Computed values

orthorhombic HfSi$_2$O$_6$ in C222, #21, at 20 GPa
functional: mBJ
hole effective mass (harmonic mean over directions): 1.371 m_e

Ru2NiAl3 in P4/mmm, +0.8% uniaxial strain along [001]
functional: r²SCAN
average lateral strain: -0.238 %

Hf2ZrSe4Te2 in Cm, at 4 GPa
functional: LDA
electronic DOS in a window of about ±0.2 eV centered on the Fermi energy: 0.223 states/eV per atom

orthorhombic NbW$_3$S$_4$Se$_4$ in Imm2, #44, +1% uniaxial strain along [001]
functional: HSEsol
electronic DOS in a window of about ±0.4 eV centered on the Fermi energy: 0.228 states/eV per atom

monoclinic GaIn$_3$N$_2$Sb$_2$ in Pm, #6
functional: optB88-vdW
remark: doubtful: it includes the strain energy of another functional's geometry
formation enthalpy: 0.0 eV atom⁻¹

tetragonal BaRhIrSn$_2$ in I$\bar{4}$m2, #119, +1.2% biaxial strain in the (100) plane
functional: PET-OMAD-S (machine-learned potential)
strain energy E$_s$: 2.475 meV atom⁻¹
mean in-plane stress (negative in compression): 1.358 GPa

orthorhombic Ga$_2$BN$_3$ in Imm2, #44, at 5 GPa
functional: GW (G₀W₀@HSE06)
theoretical smallest direct gap: 4.782 eV

rhombohedral Ag$_3$Mn$_3$VS$_8$ in R$\bar{3}$m, #166, +1.5% biaxial strain in the (0001) plane, other dimensions held
functional: HISS
electronic DOS in a window of about ±0.4 eV centered on the Fermi energy: 0.124 states/eV per atom
spin polarization around the Fermi energy: 99.85 %
largest atomic spin magnetic moment: 4.281 μ_B
strain energy E$_s$: 3.974 meV atom⁻¹
mean in-plane stress (negative in compression): 2.154 GPa

PdNiSn2 in P4mm, +3% biaxial strain in the (001) plane
functional: HSE06
theoretical VBM–CBM gap: 0.0 eV

orthorhombic PtCu$_3$ in Pmm2, #25, -1% uniaxial strain along [010]
functional: PBEsol
cell volume per atom: 12 Å^3/atom

Rb2GeBr2I2 in I4/mmm
functional: WC
hole effective mass (harmonic mean over directions): 0.139 m_e
elastic stiffness coefficient c$_{11}$: 47.37 GPa
elastic stiffness coefficient c$_{12}$: 8.22 GPa
elastic stiffness coefficient c$_{13}$: 6.93 GPa
elastic stiffness coefficient c$_{33}$: 34.10 GPa

beta-oxygen (O), +1% biaxial strain in the (0001) plane
functional: HSE06+D3
largest atomic spin magnetic moment: 0.831 μ_B
strain energy E$_s$: -0.705 meV atom⁻¹
mean in-plane stress (negative in compression): 0.070 GPa

rhombohedral Pb$_2$CaB$_6$O$_{12}$ in R$\bar{3}$, #148
functional: rev-vdW-DF2
cell volume per atom: 12 Å^3/atom

rhombohedral LiCa$_2$AgCl$_6$ in R3, #146, at 0.5 GPa
functional: vdW-DF
conduction-band effective mass: 0.57 m_e

trigonal Hf$_2$PdNi$_3$Al$_2$ in P3m1, #156
functional: r²SCAN
a-axis length: 4.097 Å
c-axis length: 8.155 Å
density ρ: 9.711 g/cm3
average nearest-neighbour interatomic distance: 2.503 Å
shortest Al–neighbor distance in the first coordination shell: 2.440 Å
longest Al–neighbour distance in the first coordination sphere: 2.521 Å

tetragonal Tl$_2$PBi in I$\bar{4}$2d, #122, +4.5% shear strain between [001] and [110]
functional: r²SCAN
average nearest-neighbour interatomic distance: 2.721 Å
shortest Tl–neighbor distance in the first coordination shell: 2.643 Å
longest Tl–neighbour distance in the first coordination sphere: 2.999 Å

Cd5S3Te2 in Imm2, -0.75% biaxial strain in the (010) plane
functional: Stillinger-Weber (force field)
cell volume per atom: 28 Å^3/atom

TiNb6Pb in Amm2
functional: MACE-MPA-0 (machine-learned potential)
formation enthalpy: 0.0 eV atom⁻¹

tetragonal Zr$_2$RuPt$_3$Si$_4$ in P$\bar{4}$m2, #115
functional: MS-PBEl
cell volume per atom: 16 Å^3/atom

monoclinic Ta$_4$Ru$_5$Ag in C2/m, #12
functional: PBEsol
softest optical mode frequency at q = 0 (negative if unstable): 76.43 1/cm

Mg3S2Se in Cm
functional: PET-OMAD-S+D3(BJ) (machine-learned potential)
cell volume per atom: 23 Å^3/atom

NbCo7 in Fm-3m
functional: AM05
electronic DOS in a window of about ±0.2 eV centered on the Fermi energy: 1.142 states/eV per atom
spin polarization around the Fermi energy: -49.91 %
largest atomic spin magnetic moment: 1.738 μ_B

tetragonal Co$_3$Ga$_2$Al in I4/mmm, #139, I4/mmm order with 56% unlike pairs
functional: SevenNet-0 (machine-learned potential)
cell volume per atom: 12 Å^3/atom

monoclinic BaLaNiSbO$_6$ in Cm, #8
functional: HSE06
cell volume per atom: 13 Å^3/atom

CSe2 in Pbcn
functional: LDA
cell volume per atom: 25 Å^3/atom

trigonal Ir$_5$Ru$_7$ in P3m1, #156
functional: HSE06
electronic DOS in a window of about ±0.4 eV centered on the Fermi energy: 0.682 states/eV per atom

tetragonal Zr$_2$GeBiTe$_2$ in P$\bar{4}$m2, #115
functional: r2SCAN+D3(BJ)
optical reflectance for 589 nm light: 48.80 %
real part of the complex refractive index at 589 nm: 3.921
imaginary part of the refractive index at 589 nm: 2.533
real part of the complex refractive index at 193 nm: 1.137
imaginary part of the refractive index at 193 nm: 2.343

triclinic C$_8$H$_5$ClN$_4$ in P$\bar{1}$, #2, at 1.5 GPa
functional: r2SCAN+D3(BJ)-ATM
hole effective mass (harmonic mean over directions): 2.021 m_e

Ba4CuAuSb2 in P4/mmm
functional: PBEsol
cell volume per atom: 33 Å^3/atom

tetragonal NbVO$_5$ in P4/nmm, #129, +1% uniaxial strain along [001]
functional: r²SCAN
cell volume per atom: 13 Å^3/atom

C5H13N3O3 in P-1, +2% biaxial strain in the (001) plane
functional: LDA
theoretical smallest direct gap: 3.570 eV

Nb4P5 in I4/m, +1% biaxial strain in the (001) plane
functional: PBEsol
theoretical VBM–CBM gap: 0.0 eV